First-principles data

Formula, Space group, Functional, Calculated optical absorption onset relative to Eg [eV], Photon energy at which the direct absorption coefficient reaches 10 μm⁻¹ [eV], Direct absorption coefficient at 589 nm [per μm], Limiting efficiency of a 0.5-micrometre-thick solar cell based on the direct absorption spectrum [%]
Ga5I4Br, I4, r2SCAN+rVV10 shifted to the HSE06 gap, 0.08, 2.70, 2.1, 23.3